DFT results

According to r²SCAN+SOC, the LaRhGe(001) surface (C2/m) (10.4 Å thick film) (remark: doubtful: it includes the strain energy of another functional's geometry) has a surface energy per unit area of 0.9 J m-2.